DFT results

Na₂ZnSnTe₄ in I4̄, no. 82 | GAM | hole mass (harmonic mean over directions): 0.415 m_e
SrGaTaSe₅ in C2/c, no. 15 | r2SCAN | mean distance from the Se site to its 2 nearest neighbours: 2.505 Å
ZnHfO3 in R3c, -0.75% uniaxial strain along [1-100] | PBEsol | volume: 11.4 Å³ per atom
Cs2Hg2Br2ICl3 in Pm | PBEsol+D3 (remark: doubtful) | hole mass (harmonic mean over directions): 1.607 m_e
Mg₃Ga₂O₆ in R3m, no. 160, on the lattice of Mg3In2O6 | PBEsol | calculated smallest direct gap: 1.700 eV
B₂PAs in P4̄m2, no. 115, at 12 GPa | PET-OMat-S (machine-learned potential) | volume: 11.9 Å³ per atom
ScSb₃Se₄TeS in Pm, no. 6 | HSE06+D3(BJ) | mean electron effective mass: 0.55 electron masses
ZrPtAl in P6₃/mmc, no. 194 | r2SCAN | formation energy: -1.03 eV per atom
SrCaCu₂As₂ in P3̄m1, no. 164 | PBEsol | lattice constant a: 4.168 Å | lattice constant c: 8.147 Å | density: 5.482 g/cm³ | mean distance to the nearest neighbour: 2.652 Å
SrLaAg₂Bi₂ in P3̄m1, no. 164 | PET-MAD-S 1.6 (machine-learned potential) | volume: 29.5 Å³ per atom
RuCo₂Al₃ in P4/mmm, no. 123 | r2SCAN | resistivity from phonons at 300 K (in the basal plane): 6.870 μΩ cm | resistivity from phonons at 300 K (along c): 5.671 μΩ cm | electron-phonon coupling constant λ: 0.171 | electrons' mean free path at 300 K: 32.25 nm
hexagonal Gd2O3 in P-3m1, +2.25% shear strain between [1-100] and [0001] | PBEsol+SOC | net magnetic moment: 2.78 μB per atom